Simulation summary

| crystal | space group | case | method | remark | result |
|---|---|---|---|---|---|
| L21 Cu2TiAl | - | r2SCAN structure | LAK + Boltzmann transport with a constant mean free path | not checked against measurements | three-axis-averaged transverse orbital Δρ/ρ(0) at Bℓ = 100 T nm (ℓ the mean free path) 0.16 %; three-axis-averaged transverse orbital Δρ/ρ(0) at Bℓ = 1000 T nm (ℓ the mean free path) 9.3 %; relative resistivity change from orbital motion in a longitudinal magnetic field, averaged over three axes at Bℓ = 100 T nm 0.24 %; relative resistivity change from orbital motion in a longitudinal magnetic field, averaged over three axes at Bℓ = 1000 T nm 13 % |
| perovskite SrHfO3 supercell of 8 formula units with 1 Sr vacancy and 1 O vacancy | - | lowest arrangement found, stress-free, space group Pm, pseudocubic axes a ≤ b ≤ c | PBEsol | not checked against measurements | a-axis length 4.064 Å; b 4.071 Å; lattice parameter c 4.089 Å; formula-unit volume 67.66 Å^3; mean octahedron–anion–octahedron bond angle 158.9 °; maximum lattice angle deviation from 90° 0.5 ° |
| gaseous Se(iPr)2 | - | name: diisopropylselenium | ωB97M-V without VV10//ωB97X-D3(BJ) | not checked against measurements | isotropic static electronic polarizability 15.9 Å^3 |
| the aqueous cleavage of the Si-N bond of SiH-NH at a corner of the cage Si4(NH)6, whose other corners bear H (a cluster model of silicon nitride) by HF with H3O⁺ | - | 3 further explicit waters, etchant at 1 mol/L, its parts already together, associative path | r2SCAN-D4/SMD//B3LYP-D4 | this method missed its lab check; in ωB97M-V/SMD the path only runs downhill; the change with temperature is unreliable; ωB97M-V's Si-N barriers are far below those from measured etch rates | log10 of the Eyring rate constant per bond (s⁻¹) at 80 °C and 1 M preassociated etchant 12.9 |
| otherwise clean Si(001)-(2×1) surface | - | reaction F* + H* → HF(g) (recombinative desorption) at neighbouring atoms of two dimers in one row (Ge-F and Ge-H), 2.36 nm² cell | r2SCAN+rVV10 | not checked against measurements; a state with two lone dangling bonds may have a lower, spin-polarized form | ΔE_rxn (separated products) 1.54 eV; reaction energy with products still adsorbed 1.21 eV; product desorption energy 0.33 eV |
| aqueous cleavage of the Si-As bond of Si(OH)3-AsH2 (a cluster model of arsenic-doped silicon) by water | - | 3 further explicit waters, in pure water, associative path | LC-ωPBE-D3(BJ)/SMD//B3LYP-D4 | this method missed its lab check | free energy of activation ΔG_act (25 °C, max. rise from reactants or any prior minimum) 79.3 kJ/mol; log10 of the Eyring rate constant per bond (s⁻¹) in pure water at 25 °C -1.1 |
| wurtzite-type Ga0.75Sc0.25N with lanthanum substituted on 4.17% of the cation sites | - | stress-free, one quasi-random Ga34Sc12La2N48 cell | r2SCAN+rVV10 | this method missed its lab check | in-plane optical dielectric constant (perpendicular to c) 5.89; optical dielectric constant along the c-axis 5.98 |
| non-centrosymmetric orthorhombic HfO2 (Pca2_1) with a cation-site Al fraction of 12.5%, a compensating O-site vacancy fraction of 3.12% and dopant clustering on adjacent sites | - | stress-free, Hf28Al4O62 cell | r2SCAN | not checked against measurements | cell length a 5.250 Å; lattice parameter b 4.984 Å; lattice constant c 5.039 Å |
| pre-reaction complex of the gas-phase reaction MoOCl4 + Si(CH3)(OSiH3)3 → MoO(CH3)Cl3 + SiCl(OSiH3)3 | - | singlet; second reactant: a molecular model of a methyl; surface modeled: a low-k organosilicate | ωB97M-V//ωB97X-D3(BJ) | not checked against measurements | 298 K enthalpy referenced to the isolated reactants -40.9 kJ/mol |
| Si-terminated MnP-type RhSi(011) with one Si atom replaced by N at a depth of 4.2 Å | - | axes b < a < c, N relaxes off the site | r2SCAN+rVV10 on rescaled rev-vdW-DF2 geometries | the same calculation in rev-vdW-DF2 missed its lab check on pure metals | ΔE_sub (N from NH3(g) − 3/2 H2(g), Si to Si(s)) 4.81 eV |
| rock-salt TiN | Fm-3m | r2SCAN structure | HSE06 + Boltzmann transport with a constant mean free path | the same calculation in r2SCAN missed its lab check | apparent Hall density at T = 295 K based on the magnitude of the average R_H 7.15 ×10²² cm⁻³; Hall mobility per nanometre of carrier mean free path (T = 295 K) 1.46 cm² V⁻¹ s⁻¹ |
| β-ZrF4(100) bearing one additional ZrF4 unit | - | reaction Zr(CH3)3* + F* + CH4(g) → Zr(CH3)4* + HF(g) at the added Zr atom (originally bonded to 6 F), 1.54 nm² cell | RPBE//r2SCAN+rVV10 | not checked against measurements | reaction energy of the ligand uptake step 2.75 eV |